Computed values

compound, functional, density [g/cm3], energy relative to competing phases [meV per atom], crystal binding energy relative to isolated atoms [eV per atom], DOS(E_F) [per eV per atom]
antiperovskite Pt₃SrP, r²SCAN+rVV10, 12.85, -33, 5.69, 0.44